Computed values

Crystal & Space group & Method & Mean Bader basin volume (Mg) [Å³] & Mean Bader basin volume (In) [Å³] \\
\hline
monoclinic Mg7In5 & C2/m & r2SCAN meta-GGA & 10.0 & 41.4 \\